DFT results

| formula | space group | system | method | remark | substitution energy E_sub [eV] |
|---|---|---|---|---|---|
| monoclinic Sb2SeSTe | P2/m | antimony-site germanium (GeSb) (next to 2 S, 1 Se and 3 Te), 1-in-16 replacement | r²SCAN+rVV10 | doubtful: it includes the strain energy of another functional's geometry | 0.33 |